Computed values

Within HSE06, Br1 F2 Na1 Sn1 [P2₁/m, #11] is found to have a theoretical minimum vertical band gap of 4.243 eV and a harmonic mean of the directional hole effective masses of 1.309 mₑ.
Within r²SCAN, Al2 Ge1 Se1 [I4̄2d, #122] (-0.8% biaxial strain parallel to (001)) is found to have an electron band mass of 0.33 mₑ.